{"compound": "tetragonal ZrPtZn5", "space_group": "#123", "method": "DFT (r2SCAN)", "hyperbolic bandwidth [eV]": 0.00, "mean imaginary dielectric constant ε₂ due to interband transitions at wavelengths of 800 to 2500 nm": 25}